Calculated properties

[r2SCAN] monoclinic NbTiWSi6 [P2]: average of the 10 shortest interatomic distances from the Nb site = 2.672 Å